{"formula": "interstitial H near the interface of HfO2 on In-terminated InP(001)", "case": "0.1 Å into the amorphous HfO2 from interface 2, the lower cation-terminated (001) face of InP against HfO2, bonded to 1 O at charge +1, bonded to 1 O at charge -1", "xc": "r2SCAN meta-GGA", "remark": "one site in one model; a metastable level in HSE06; includes a wider rearrangement of the stack; the H stays a proton, with its electrons on the stack's own atoms; the same calculation in HSE06 missed its lab check", "thermodynamic charge transition level ε(0/-1) referenced to the InP valence band maximum [eV]": 0.84}
{"formula": "P on In's site near the interface of Al2O3 on In-terminated InP(001)", "case": "0.9 Å into the InP from interface 1, the upper cation-terminated (001) face of InP against Al2O3, at a site bonded to 3 O + 2 P", "xc": "TASK", "remark": "one site in one model; a charge may be bound only by the small cell; the same calculation in HSE06 missed its lab check", "thermodynamic charge transition level ε(-1/-2) referenced to the InP valence band maximum [eV]": 1.37}